At the PBE level, chalcopyrite MgSiN₂ [I-42d] (uniaxially strained by -1.6% along [001]) shows an E_strain of 0.721 meV/atom and a uniaxial normal stress (compression negative) of -1.261 GPa.
According to PBE, hexagonal AlNbTiC [P6₃mc] has a ΔH_f of -0.69 eV/atom.
According to rigid-ion Morse (force field), Ca2ZrTiO6 [Amm2] (remark: doubtful: it relaxed to a cell whose proportions differ from the given one's by over 8%) has a V/N of 12.7 Å³ per atom.
According to r2SCAN, tetragonal Ti₃HfS₈ [I-42m] (remark: doubtful: it includes the strain energy of another functional's geometry) has a ΔH_f of -1.28 eV/atom.